First-principles data

## Rb (001) surface [I4/mmm], 10.7 Å film
WC results
remark: doubtful
average DOS within approximately ±0.2 eV of the Fermi level: 0.988 states/eV per atom

## CS5Y5 (010) surface [C2/m], 8.1 Å film
GGA-PBEsol results
average DOS within approximately ±0.2 eV of the Fermi level: 0.325 states/eV per atom

## Ba2Pt, thin film exposing the (11-20) face, about 9 Å thick
r²SCAN results
average DOS within approximately ±0.2 eV of the Fermi level: 0.611 states/eV per atom

## ScZrPtPd [F-43m]
GGA-PBEsol results
average DOS within approximately ±0.2 eV of the Fermi level: 0.853 states/eV per atom
mean Fermi velocity ⟨vF⟩: 4.572 10⁵ m/s
isotropic shear modulus μ (Hill approximation): 34.02 GPa
Young's modulus E in the Hill approximation: 95.04 GPa
c11: 182.1 GPa
c12: 139.4 GPa

## C2Ga2Mo3Ti [P3m1]
GGA-PBEsol results
average DOS within approximately ±0.2 eV of the Fermi level: 0.449 states/eV per atom
isotropic shear modulus μ (Hill approximation): 115.6 GPa
Young's modulus E in the Hill approximation: 289.9 GPa
c11: 329.7 GPa
c12: 96.70 GPa
c13: 151.5 GPa

## Nb2RuTa2 (110) surface [I4/mmm], 9.0 Å film
r²SCAN results
average DOS within approximately ±0.2 eV of the Fermi level: 0.943 states/eV per atom

## AgCa3Pd2 (110) surface [P4/mmm], 10.0 Å film
r2SCAN+SOC results
average DOS within approximately ±0.2 eV of the Fermi level: 0.298 states/eV per atom

## Al8Ti (110) surface [I4/mmm], 12.2 Å film
LDA results
average DOS within approximately ±0.2 eV of the Fermi level: 0.564 states/eV per atom